With r2SCAN, we obtain for the neutral oxygen vacancy in HoTiO3Cl in C2/m (remark: 4f moments left out) a change of the net moment by a vacancy of 0.00 μB.
Calculations on the neutral strontium vacancy in SrCaAg in C2/m with r2SCAN yield a change of the net moment by a vacancy of 0.13 μB.
Calculations on the neutral chromium vacancy in tetragonal CuCr2O4 in I4_1/amd with r2SCAN yield a change of the net moment by a vacancy of 4 μB.
With r2SCAN, we obtain for the neutral tellurium vacancy in Sc5GeTe4 in I4/m a change of the net moment by a vacancy of 0.00 μB.
Calculations on the neutral oxygen vacancy in MnAlSiO5 in Pnnm with r2SCAN yield a change of the net moment by a vacancy of 0.00 μB.
Calculations on the neutral thallium vacancy in TlEr3Te2 in Immm with r2SCAN+rVV10 (remark: 4f moments left out) yield a change of the net moment by a vacancy of 0.00 μB.
With r2SCAN, we obtain for the neutral rhodium vacancy in Ti4Rh3 in R-3 a change of the net moment by a vacancy of 0.00 μB.
With r2SCAN, we obtain for the neutral sulfur vacancy in Cd5Te4S in R3m a change of the net moment by a vacancy of 0.00 μB.